Si (elemental silicon), tantalum interstitial, charge +2, spin 3/2, about Td symmetry, nucleus: Si with 4 Si at 2.35 to 2.36 Å, 9.73 Å from the atom with the most spin, mean of 12 alike by r²SCAN on HSE06 geometries (remark: sensitive to the k-mesh; the isotropic part lacks core polarization) => ²⁹Si isotropic hf coupling (A$_{xx}$ + A$_{yy}$ + A$_{zz}$)/3 -1.13 MHz, anisotropic ²⁹Si hyperfine constant b (A∥ = a + 2b) -0.15 MHz
quartz (silicon(IV) oxide) [P3$_2$21, #154], arsenic-for-silicon substitution next to a carbon-for-oxygen substitution, charge 0, spin 1/2, about C1 symmetry, nucleus: Si with 4 O at 1.60 to 1.64 Å, 2.81 Å from the atom with the most spin by PBEsol on HSE06 geometries (remark: the isotropic part lacks core polarization) => ²⁹Si isotropic hf coupling (A$_{xx}$ + A$_{yy}$ + A$_{zz}$)/3 -51.6 MHz, anisotropic ²⁹Si hyperfine constant b (A∥ = a + 2b) -3.74 MHz
Si2N2O [Cmc21], Al on Si's site, charge +1, spin 1, about C1 symmetry, nucleus: Si with 1 O at 1.60 Å and 3 N at 1.70 to 1.77 Å, 1.77 Å from the atom with the most spin by HSE06 hybrid DFT (remark: the isotropic part lacks core polarization) => ²⁹Si isotropic hf coupling (A$_{xx}$ + A$_{yy}$ + A$_{zz}$)/3 13.4 MHz, anisotropic ²⁹Si hyperfine constant b (A∥ = a + 2b) 0.27 MHz
β-Si3N4 [P63/m], vacancy of N, charge -2, spin 1/2, on the N site with 3 Si at a mean 1.74 Å, about Cs symmetry, nucleus: Si with 4 N at 1.70 to 1.75 Å, 3.23 Å from the atom with the most spin by r²SCAN on HSE06 geometries (remark: the isotropic part lacks core polarization) => ²⁹Si isotropic hf coupling (A$_{xx}$ + A$_{yy}$ + A$_{zz}$)/3 -74.5 MHz, anisotropic ²⁹Si hyperfine constant b (A∥ = a + 2b) -3.20 MHz
4H-carborundum [P6$_3$mc, #186], silicon on the carbon site next to a carbon monovacancy, 4H polytype, charge -1, spin 1/2, on the quasi-cubic site of C and the quasi-cubic site of C, about C1 symmetry, nucleus: Si with 4 C at 1.89 to 1.90 Å, 6.07 Å from the atom with the most spin by PBEsol on HSE06 geometries (remark: the isotropic part lacks core polarization) => ²⁹Si isotropic hf coupling (A$_{xx}$ + A$_{yy}$ + A$_{zz}$)/3 -17.4 MHz, anisotropic ²⁹Si hyperfine constant b (A∥ = a + 2b) -2.85 MHz